Calculated properties

bare C54 TiSi₂(001) surface, tetrakis(dimethylamido)hafnium adsorbed on a full inhibitor layer of bis(dimethylamino)dimethylsilane (bound by SiMe2(NMe2)2 → SiC4H12N* + C2H6N*; 1.3 per nm²), lateral cell area: 1.57 nm²
functional: r2SCAN+rVV10
remark: not checked against measurements; the slab has a lower form
molecular adsorption energy (negative if bound): -0.69 eV

amorphous indium gallium oxide with an atomic In:Ga ratio of 1:2, In atom (bonded to 6 O at 2.17 to 2.26 Å), undefected host, quenched structure no. 2
functional: r2SCAN with semicore states
remark: such values missed their lab check, which had only other elements; a learned potential made the glass
QCC C_Q for In-115: 154 MHz

rocksalt MgO with 2 Mg replaced by Be in a supercell of 16 formula units, one quasi-random cell, (111) film clamped to the lattice of NbN, space group P1, pseudocubic axes a ≤ b ≤ c, single domain at 0 K and fixed strain
functional: DFT (LDA)
remark: not checked against measurements; r2SCAN+rVV10 misses the rise in permittivity seen in real (Be,Mg)O films
effective dielectric constant perpendicular to the film plane over a ±1 MV/cm field range: 11.8
field-induced polarization perpendicular to the film at 1 MV/cm: 0.96 μC cm⁻²
energy density ∫E dP on charging to 1 MV/cm along the surface normal: 0.48 J/cm³

4H-SiC (P63mc), N on C's site, 4H polytype, charge +1, on the C site with 4 Si at 1.88 to 1.90 Å, atom: Si with 3 C at 1.86 to 1.87 Å and 1 N at 1.91 Å, 1.9 Å from the defect
functional: r2SCAN ΔSCF
remark: such values missed their lab check; the frozen core may make Si's shifts 10 to 20% too large
Si 2p core-level shift relative to the same site in the perfect crystal: 1.10 eV
Si 2p XPS chemical shift vs. the mean of all silicon sites in the defect-free crystal: 1.08 eV
initial-state Si 2p binding-energy shift with respect to the corresponding site in the pristine crystal: 1.05 eV
screening contribution to the Si 2p binding-energy shift with respect to the corresponding site in the pristine crystal: 0.05 eV

amorphous mixed oxide of indium, gallium and zinc in the atomic proportions 1:3:6, O atom (bonded to 1 Ga and 4 Zn; 3.41 Å from the defect) at an O vacancy holding two H (charge 0; as two H on metals; the missing O was bonded to 1 Ga and 3 Zn; nearest metals Ga at 1.9 Å, Zn at 2.0 Å, Zn at 2.0 Å, Zn at 2.3 Å and Ga at 3.4 Å)
functional: DFT-r2SCAN
remark: not checked against measurements; a learned potential made the glass; with the core hole its sign may differ
initial-state O 1s core-level binding energy shift relative to the O average in the defect-free film: 0.02 eV
O 1s binding energy shift without final-state effects, relative to the same atom in the absence of the defect: 0.08 eV

CdTe (cadmium(II) telluride) (F4̄3m), Cd-site Zn at the (111) ISF, net charge 0 e
functional: DFT-r2SCAN
remark: not checked against measurements
ΔE_seg (site adjacent to the fault plane, nearest position, negative = segregation favored): 0.011 eV
segregation energy at the lowest-energy site near the fault (negative = bound): 0.002 eV
Δγ per 1% of sites (dilute random solution estimate): 0.1 mJ/m²

diamond cubic elemental silicon, (Zn_Si–Fᵢ) defect complex, charge 0, Cs symmetry, atom: the defect's F, with 1 Si and 1 Zn as neighbours
functional: DFT-r2SCAN
Si-F-Zn angle: 152 degrees

bare amorphous InGaZnO4, etch step *ZnBr + HBr(g) → *ZnBr-Br + H (on 1 O) (HBr splitting its H-Br bond; once the site has reacted with 1 HBr), at a site with one Zn that starts bonded to O at 1.95, O at 2.03, O at 2.04 and Br at 2.41 Å, 1.16 nm² cell
functional: transition-state theory on rev-vdW-DF2//r2SCAN+rVV10
remark: not checked against measurements; a barrierless path may exist; one patch of a glass that a learned potential made
decadic logarithm of the barrier-crossing frequency per vacant site in s⁻¹ from the gas at 1 Torr and 600 °C: 3.9

CH₂C(O)CHC(CH₂)O* + O* → CH₂C(O)CHC(CH)O* + OH* on Ru(101̄1)
functional: r2SCAN+rVV10//rev-vdW-DF2
remark: the same calculation in rev-vdW-DF2 missed its lab check
reaction barrier referenced to the separately adsorbed reactants: 1.86 eV

bixbyite In2O3 (Ia-3), Na on In's site, charge -1, spin 1/2, on the In site with 6 O at a mean 2.18 Å, about C1 symmetry
functional: r2SCAN on HSE06 geometries
remark: this charge is never the stable one
total spin-up minus spin-down population of the In atoms: -0.03 electrons
total spin-up minus spin-down population of the Na atoms: 0.00 electrons
total spin-up minus spin-down population of the O atoms: 1.03 electrons

NiSi thermal ALD with alternating Ni(CO)₄ and Si₃H₈ pulses, Ni(CO)₄ first, on NiSi(111) with mixed Ni–Si termination, doses: 10 Pa for 2 s then 100 Pa for 10 s, with 5 s purges
functional: a mean-field microkinetic model on rev-vdW-DF2 (worse than guessing on published processes)
remark: this model missed its lab check; growth from the precursor alone may be false; the model has no sink for the precursor's carbon, so any that stays limits growth; self-limited growth, off the film's composition, with solid SiC favoured
net number of Ni atoms deposited per unit area per cycle at 200 °C: 4.2 atoms/nm²
net number of Si atoms deposited per unit area per cycle at 200 °C: 8.4 atoms/nm²

HF adsorbed on the hydroxylated anatase TiO₂ (001) surface (4.7 terminal OH nm⁻²), coverage 0.78 per nm², reacted: split into F (on Ti) and H (on O), 1 F-H bond opened
functional: HSE06-D3//r2SCAN+rVV10
remark: not checked against measurements; the real surface's reconstruction is left out; other products may be lower
adsorption energy of the reacted state relative to the gas-phase molecule (negative if exothermic): -0.84 eV

W (wolfram) (Pm3̄n), point defect Cuᵢ
functional: PBEsol on r2SCAN geometries
remark: not checked against measurements
Cu defect formation energy (reference: elemental bulk Cu): 5.85 eV

gas-phase dissociative ionization e⁻ + TiCl4(NMe3) → TiCl3(NMe3) + Cl⁺ + 2 e⁻
functional: ωB97M-V//ωB97X-D3(BJ)
remark: not checked against measurements
0 K thermochemical threshold energy: 15.76 eV

α-quartz SiO2 (P3221), Ge on Si's site next to interstitial O, charge -2, atom: Si with 5 O at 1.67 to 1.78 Å, 1.6 Å from the defect
functional: PBEsol ΔSCF on r2SCAN geometries
remark: such values missed their lab check; the frozen core may make Si's shifts 10 to 20% too large
Si 2p binding energy shift with respect to the pristine bulk: -3.02 eV

As(CF₃)₂⁻ formation from gaseous As(CF₃)₃ by electron-induced dipolar dissociation with loss of CF₃⁺
functional: ωB97M-V//ωB97X-D3(BJ)
remark: not checked against measurements
0 K thermochemical threshold energy: 8.99 eV

amorphous mixed oxide of indium, gallium and zinc in the atomic proportions 4:2:3, Zn atom (bonded to 4 O; 3.12 Å from the defect) at an O vacancy (charge 0; the missing O was bonded to 1 In, 1 Ga and 1 Zn; nearest metals Ga at 1.6 Å, Zn at 1.7 Å, In at 2.3 Å, In at 3.0 Å and Zn at 3.1 Å)
functional: HSE06 on r2SCAN geometries
remark: such values missed their lab check; a learned potential made the glass; the sign means little, as η is near 1
⁶⁷Zn NMR quadrupolar coupling parameter C_Q: 25.9 MHz

a free-standing (10-10) film of 6 cation layers cut from wurtzite (P63mc) AlN, 2×1 cell, with 2 NH3 taken up on each face per 31 Å² cell
functional: one-shot HSE06 on r2SCAN+rVV10 orbitals and geometries
remark: this method missed its lab check; sensitive to the arrangement of H; the k-mesh can miss a band edge
bulk-referenced ionization potential (average of the two surfaces): 6.51 eV

wz-Al₀.₇₅Sc₀.₂₅N:Ca,Hf with 8.33% Ca and 8.33% Hf as percentages of all cation sites, zero pressure, one Al₂₈Sc₁₂Hf₄Ca₄N₄₈ SQS
functional: DFT-HSE06
longitudinal bulk acoustic wave velocity along the c axis, open circuit: 7.74 km s⁻¹

bare GaN(10-10), Hf atom (in Cl3Hf; bonded to 3 Cl, and to 2 N and Ga of the surface) of the adsorbed product of the step HfCl4 → HfCl3* + Cl*, coverage 1.01 per nm²
functional: HSE06 ΔSCF on r2SCAN+rVV10 geometries
remark: its lab check passed, but had no case like this; its calibration, in a metal, may not carry over; the product may have lower forms; less sure, as electrons probably drifted into a level that the hole pulls down; less sure for a transition metal in a compound
Hf 4f7/2 XPS peak position on a binding-energy scale zeroed at the adsorbate-free surface's vacuum level and calibrated with one measured line: 22.06 eV

[SnCl₄]²⁻(aq), distorted seesaw, singlet
functional: ωB97M-V/SMD//B3LYP-D4 with no outer waters
highest occupied molecular orbital (HOMO) energy: -7.841 eV
LUMO level (possibly a diffuse orbital): 0.774 eV
implicit-solvent free energy of solvation: -684.0 kJ/mol
electric dipole moment μ (centre-of-mass origin): 3.88 D

gas-phase reaction Sc(Me-amd)3 → Sc(Me-amd)2 + Me-amd, Me-amd: N,N'-dimethylacetamidinate
functional: rev-vdW-DF2//PBE0-D3(BJ)
remark: not checked against measurements
reaction enthalpy ΔrH at T = 298 K: 426.5 kJ/mol

polar orthorhombic Hf₀.₅Zr₀.₅O₂ (space group 29) with a cation-site Ti fraction of 6.25%, (001) film, +2% biaxial strain, one Hf₁₅Zr₁₅Ti₂O₆₄ SQS, lowest-barrier unconstrained switching path found, 32 f.u.
functional: DFT-r2SCAN
remark: not checked against measurements; the path passes a structure below both polar states; its saddle is one of uniform reversal
polarization reversal barrier: 1.3 meV per formula unit

amorphous HfO₂ with 6.7 OH/nm², reaction [C2H5S]* + HfCp(NMe2)3 → NMe2* + [C2H5S]Hf(C5H5)(NMe2)2 (HfCp(NMe2)3 = (cyclopentadienyl)tris(dimethylamido)hafnium) at a full inhibitor layer of ethanethiol (bound by EtSH + OH* → C2H5S* + H2O; 3.3 per nm²), less one molecule per cell,, lateral cell area: 1.19 nm²
functional: ωB97M-V//r2SCAN+rVV10
remark: not checked against measurements; a lower path may exist; from a constrained structure, not a true saddle; one patch of a glass that a learned potential made; the products lie above the transition state
TS energy relative to separated reactants: -0.40 eV

Cl atom elimination from SeO₂Cl upon gas-phase electron capture to leave the SeO₂⁻ anion
functional: PBE0-D3(BJ)//ωB97X-D3(BJ)
remark: not checked against measurements
0 K thermochemical threshold energy: -1.13 eV

amorphous mixed oxide of indium, gallium and zinc in the atomic proportions 1:1:4, O atom (neighbours Ga at 1.92 Å (which has 4 O), Zn at 1.98 Å (3 O), In at 2.13 Å (5 O); 2.26 Å from the defect) at an O vacancy holding one H (charge 0; as H on metal; the missing O was bonded to 2 Ga and 2 Zn; nearest metals Zn at 1.4 Å, Ga at 1.9 Å, Ga at 2.3 Å, Zn at 2.6 Å and Zn at 3.0 Å)
functional: HSE06 on r2SCAN geometries
remark: not checked against measurements; a learned potential made the glass; this form is never the stable one in HSE06
Fermi contact coupling A_iso of ¹⁷O: -11.3 MHz
smallest-magnitude ¹⁷O A-tensor principal component: 0.5 MHz
¹⁷O hyperfine principal value (intermediate in magnitude): 1.3 MHz
largest-magnitude ¹⁷O A-tensor principal component: -35.8 MHz

gaseous Mo(PF3)4⁺, cation of: tetrakis(trifluorophosphine)molybdenum
functional: ωB97M-V//ωB97X-D3(BJ)
GS spin multiplicity: 2

surface reaction Al(CH₃)₃F* → Al(CH₃)₃* + F* on the Al-terminated γ-TiAl(110) surface
functional: r2SCAN+rVV10//rev-vdW-DF2
remark: the same calculation in rev-vdW-DF2 missed its lab check; the surface itself rearranges; DFT didn't follow the whole path; the slab's lower magnetic state isn't used; further bonds break past the saddle
transition-state energy relative to the adsorbed reactant: 0.71 eV

gas-phase dissociative ionization e⁻ + GaMe3(C2H4) → GaMe3⁺ + C2H4 + 2 e⁻
functional: r2SCAN-D4//ωB97X-D3(BJ)
remark: not checked against measurements
0 K thermochemical threshold energy: 8.60 eV

a-Al₂O₃ surface, F surface density 7.2 nm⁻², reaction Al* + F* + Zn(C2H5)2(g) → Al(C2H5)* + ZnF(C2H5)(g) at a top Al atom (originally bonded to 2 O and 2 F), lateral cell area of 1.11 nm²
functional: ωB97M-V//r2SCAN+rVV10
remark: not checked against measurements; one patch of a glass that a learned potential made; the surface is metastable, as it has a lower form
reaction energy of the ligand uptake step: 0.60 eV

polar orthorhombic (Pca21) Hf0.5Zr0.5O2 with Si on 6.25% of the cation sites, (111) film at 0% biaxial strain, one quasi-random Hf15Zr15Si2O64 cell, uniform polarization reversal with oxygen crossing the cation planes, through Pbcm
functional: DFT (LDA)
remark: not checked against measurements
polarization reversal barrier: 176.3 meV per formula unit
energy of the switched state referenced to the as-built state, dopants staying on the same sites: -3.4 meV per formula unit
spontaneous polarization Ps (half the switched charge along c): 79.3 μC cm⁻²

amorphous mixed oxide of indium, gallium and zinc in the atomic proportions 2:1:1, nearest metal to an H on metal at interstitial H (charge -1)
functional: HSE06 ΔSCF on r2SCAN geometries
remark: not checked against measurements; a learned potential made the glass; without the cell's charged background, about 0.2 eV higher per unit of positive charge; some sites include a lasting rearrangement of the glass; most sites probably have a lower form
mean Ga 2p core-level binding-energy shift over 7 Ga sites (relative to the Ga mean in the defect-free film): -0.04 eV
Ga 2p binding energy minus its mean value in the defect-free film (minimum over 7 Ga sites): -0.35 eV
ΔBE(Ga 2p) relative to the Ga mean in the defect-free film (max of 7 Ga sites): 0.26 eV
site-averaged gallium 2p core-electron binding energy shift (ΔCEBE) for the 3 sites bonded to 3 oxygen and 1 hydrogen atoms, relative to the gallium mean in the defect-free film: -0.07 eV
site-averaged gallium 2p core-electron binding energy shift (ΔCEBE) for the 4 sites bonded to 4 oxygen and 1 hydrogen atoms, relative to the gallium mean in the defect-free film: -0.03 eV
mean In 3d core-level binding-energy shift over 10 In sites (relative to the In mean in the defect-free film): -0.20 eV